First-principles data

With rev-vdW-DF2, we obtain for H atom transfer from adsorbed AlHI2 to the Al-terminated Ni2Al3(10-11) surface, leaving AlI2* a Al-H distance in the transition state (breaking bond) of 3.11 Å, a magnitude of the transition state's imaginary frequency (rigid slab) of 37 cm-1, a net Bader charge on the adsorbate in the transition state of -1.39 e and a zero-point correction to the forward barrier of -0.02 eV.